DFT results

Q: What does EAM (force field) give for Ti<sub>2</sub>TaW<sub>3</sub> (No. 65)?
A: The frequency of the lowest Γ-point optical mode (negative values denote imaginary frequencies) is 86.24 cm⁻¹.

Q: What does HSE06 give for InPO<sub>2</sub> (No. 166)?
A: The frequency of the lowest Γ-point optical mode (negative values denote imaginary frequencies) is -354.3 cm⁻¹.

Task: estimate the PBEsol result for Mg<sub>2</sub>GaGe (No. 38).
Answer: frequency of the lowest Γ-point optical mode (negative values denote imaginary frequencies) 91.25 cm⁻¹, λ<sub>ep</sub> 0.366 and average distance an electron travels between collisions at 300 K 13.53 nm

Q: What does SevenNet-l3i5 (machine-learned potential) give for tetragonal Heusler FeRh<sub>2</sub>Sb?
A: The frequency of the lowest Γ-point optical mode (negative values denote imaginary frequencies) is 52.18 cm⁻¹.

Q: What does r2SCAN give for Y<sub>2</sub>NBi (No. 129)?
A: The frequency of the lowest Γ-point optical mode (negative values denote imaginary frequencies) is 51.19 cm⁻¹.

Task: estimate the r2SCAN+D3(BJ)-ATM result for K4OBrI (I4mm, no. 107).
Answer: frequency of the lowest Γ-point optical mode (negative values denote imaginary frequencies) 48.09 cm⁻¹, ⟨ε<sub>∞</sub>⟩ 2.690 and n<sub>∞</sub> (orientational average) 1.640

Task: estimate the PBEsol result for silver fluoride (No. 194) (+1.2% equibiaxial strain in (0001)).
Answer: frequency of the lowest Γ-point optical mode (negative values denote imaginary frequencies) 50.16 cm⁻¹

Q: What does HSE06 give for Sc<sub>2</sub>PBi (No. 194) (biaxially strained by +1.5% in the (11-20) plane, cell otherwise fixed)?
A: The frequency of the lowest Γ-point optical mode (negative values denote imaginary frequencies) is 56.77 cm⁻¹.

Q: What does r2SCAN give for Ba<sub>2</sub>Lu<sub>2</sub>O<sub>5</sub> (No. 123) (biaxially strained by +3% in the (001) plane, cell otherwise fixed)?
A: The frequency of the lowest Γ-point optical mode (negative values denote imaginary frequencies) is -41.45 cm⁻¹, the ⟨ε<sub>∞</sub>⟩ is 3.957, the n<sub>∞</sub> (orientational average) is 1.989 and the birefringence (n<sub>e</sub> − n<sub>o</sub>) is 0.033.

Task: estimate the PET-OMAD-S (machine-learned potential) result for BaAs (P-6m2).
Answer: frequency of the lowest Γ-point optical mode (negative values denote imaginary frequencies) 82.63 cm⁻¹

Task: estimate the PET-OMAD-S (machine-learned potential) result for InAl<sub>2</sub>P<sub>2</sub>As (No. 119).
Answer: frequency of the lowest Γ-point optical mode (negative values denote imaginary frequencies) 73.51 cm⁻¹, lattice thermal conductivity at 300 K, averaged over x, y and z 23.69 W/m·K, 300 K lattice thermal conductivity (LTC) transverse to the c axis 26.96 W/m·K and lattice thermal conductivity (κ<sub>xx</sub> + κ<sub>yy</sub> + κ<sub>zz</sub>)/3 at 300 K with one isotope per element 23.73 W/m·K

Q: What does HSE06 give for MoW3O12 (Pm) (+1.6% biaxial strain in the (001) plane)?
A: The frequency of the lowest Γ-point optical mode (negative values denote imaginary frequencies) is -211.2 cm⁻¹.

Task: estimate the PBEsol result for Sn<sub>2</sub>SiGe<sub>5</sub> (No. 8).
Answer: frequency of the lowest Γ-point optical mode (negative values denote imaginary frequencies) 43.11 cm⁻¹

Task: estimate the r2SCAN result for Pb2MgSSe2 (Imm2) (+1.5% uniaxial strain along [100]).
Answer: frequency of the lowest Γ-point optical mode (negative values denote imaginary frequencies) -28.99 cm⁻¹, ⟨ε<sub>∞</sub>⟩ 11.16 and n<sub>∞</sub> (orientational average) 3.341

Task: estimate the PBEsol result for Na<sub>7</sub>TaO<sub>6</sub> (No. 146).
Answer: frequency of the lowest Γ-point optical mode (negative values denote imaginary frequencies) 71.14 cm⁻¹, ⟨ε<sub>∞</sub>⟩ 3.333, n<sub>∞</sub> (orientational average) 1.826 and birefringence (n<sub>e</sub> − n<sub>o</sub>) -0.023

Q: What does PBEsol give for FeNi<sub>2</sub>Te<sub>4</sub> (No. 12) (external pressure of 5 GPa)?
A: The frequency of the lowest Γ-point optical mode (negative values denote imaginary frequencies) is 57.50 cm⁻¹.

Task: estimate the PBEsol result for Be<sub>2</sub>Cd<sub>3</sub>STe<sub>4</sub> (No. 44) (external pressure of 4 GPa).
Answer: frequency of the lowest Γ-point optical mode (negative values denote imaginary frequencies) 18.35 cm⁻¹

Task: estimate the PET-MAD-S 1.6 (machine-learned potential) result for Ba<sub>2</sub>ZnO<sub>2</sub>I<sub>2</sub> (No. 12).
Answer: frequency of the lowest Γ-point optical mode (negative values denote imaginary frequencies) 48.47 cm⁻¹, lattice thermal conductivity at 300 K, averaged over x, y and z 1.369 W/m·K and lattice thermal conductivity (κ<sub>xx</sub> + κ<sub>yy</sub> + κ<sub>zz</sub>)/3 at 300 K with one isotope per element 1.373 W/m·K

Q: What does PET-OMat-S (machine-learned potential) give for NbIrAgAl (F-43m)?
A: The frequency of the lowest Γ-point optical mode (negative values denote imaginary frequencies) is 88.86 cm⁻¹.

Task: estimate the MACE-MPA-0 (machine-learned potential) result for YNi<sub>2</sub>SiP (No. 107).
Answer: frequency of the lowest Γ-point optical mode (negative values denote imaginary frequencies) 126.5 cm⁻¹

Q: What does r2SCAN give for ScBiS<sub>2</sub> (No. 15) (under uniaxial strain of -2.4% in the [010] direction, other dimensions fixed)?
A: The frequency of the lowest Γ-point optical mode (negative values denote imaginary frequencies) is 27.05 cm⁻¹.

Q: What does HISS give for MgLu<sub>3</sub>O (No. 221) (+3% equibiaxial strain in (111))?
A: The frequency of the lowest Γ-point optical mode (negative values denote imaginary frequencies) is 96.98 cm⁻¹.

Task: estimate the r2SCAN+D4 result for NaH<sub>3</sub>N<sub>3</sub>C<sub>3</sub>O<sub>3</sub>Cl (No. 160).
Answer: frequency of the lowest Γ-point optical mode (negative values denote imaginary frequencies) 47.61 cm⁻¹, ⟨ε<sub>∞</sub>⟩ 2.323, n<sub>∞</sub> (orientational average) 1.524 and birefringence (n<sub>e</sub> − n<sub>o</sub>) -0.232

Task: estimate the HSE12s result for Ca<sub>2</sub>ZrSnN<sub>4</sub> (No. 10) (external pressure of 4 GPa).
Answer: frequency of the lowest Γ-point optical mode (negative values denote imaginary frequencies) 120.5 cm⁻¹